{"compound": "ordered Ge0.1Si0.9", "space_group": "R3m", "method": "SevenNet-0 (machine-learned potential)", "remark": "without LO-TO splitting", "top zone-centre optical mode [cm^-1]": 411}